1. Zr5Si3 on AlSb(001): r²SCAN interface energy 0.581 J/m²
2. Ni3P(100)/Sr2TiO4(001) interface: r²SCAN+rVV10 with HSE06 band edges (remark: this method failed a lab check: a barrier's change between two metals on one substrate) electron barrier 0.518 eV, hole barrier 3.02 eV
3. film of Nb(110) on Ti2N(110): r²SCAN+rVV10 work of separation 3.74 J/m², shortest distance across 2.19 Å, contact potential 0.997 eV
4. Fm-3m Pt(111) on Fd-3m NdPt2(111): r²SCAN+rVV10 work of separation 4.23 J/m², shortest distance across 2.63 Å, contact potential 2.21 eV
5. P63/mcm Zr5Si3(10-10) on Pmc21 InGaN2(010) [wurtzite (10-10)]: r²SCAN+rVV10 shortest distance across 2.08 Å, interface dipole -0.479 eV
6. film of HfMo2(100) on Y3TaO7(010): r²SCAN+rVV10 shortest distance across 2.02 Å, interface dipole 1.27 eV
7. film of NbGa3(112) on YTaO4(001): r²SCAN+rVV10 shortest distance across 1.97 Å, interface dipole -0.171 eV
8. Cd4TeS3 in R3m, No. 160: r²SCAN net moment 0.00 μB per atom